| Compound | Space group | Case | Method | Calculated band gap [eV] | experiment |
|---|---|---|---|---|---|
| Ti6TaMoCu4 | I4/mmm | - | HSEsol | 0.00 | - |
| SnCa₃(0001) surface | P6₃/mmc | thickness t = 11.1 Å | optB88-vdW | 0.00 | - |
| Sn₂IrEu(0 1 0) surface | Cmcm | thickness t = 11.0 Å | HISS | 0.00 | - |
| SrMg5Ni2 | C2/m | - | PBEsol | 0.00 | - |
| ordered Cs₀.₂K₀.₈H(0 1 0) surface | C2/m | thickness t = 8.1 Å | HSEsol | 3.21 | - |
| ordered Sc₂Te₂.₅Se₀.₅ | C2 | - | HSE06 | 1.14 | - |
| AlSr₂GeP(0 1 0) surface | P2₁/m | thickness t = 4.2 Å | r²SCAN | 0.70 | - |
| SnIn(1 1 0) surface | I4₁/amd | thickness t = 6.9 Å | r²SCAN | 0.00 | bulk SnIn (phase not stated): band gap = 0 eV (a metal, no gap) |
| ZnPt₃Sb₂ | Cmcm | - | vdW-DF2 | 0.00 | - |
| ScYLa₂ | R3m | - | HSE06 | 0.00 | - |
| CdHg2Te3 | I-4m2 | (100) surface, 9.2 Å film | HSE06 | 1.48 | - |
| InAu₅Ca₄ | P4/mmm | - | HISS | 0.00 | - |
| Co₃B(1 0 0) surface | Pnma | thickness t = 5.1 Å | PBEsol+DMFT | 0.00 | bulk Co3B (Pnma): band gap = 0 eV (a metal, no gap) |
| Cu₂LiNa₂FrP₂ | C2/m | - | PBEsol | 0.59 | - |
| ordered Ta₀.₅Nb₀.₅W₂(101̄0) surface | P3̄m1 | thickness t = 11.7 Å | PBEsol | 0.00 | - |
| ScTeI | Pmmn | sheet, 3 layers | HISS | 1.84 | - |